Calculated properties

r2SCAN meta-GGA predicts that CrB-type NbB in Cmcm has a density of states within about 0.2 eV of the Fermi level of 0.231 states/eV per atom, a mean Fermi velocity of 6.121 10⁵ m/s, a Drude plasma energy (mean over directions) of 4.934 eV and a resistivity times mean free path, ρλ (mean over directions) of 14.09 10⁻¹⁶ Ω m². r2SCAN meta-GGA predicts that Cu2PbTe3 in #44 (remark: without LO-TO splitting) has a highest zone-center phonon frequency of 172 cm-1.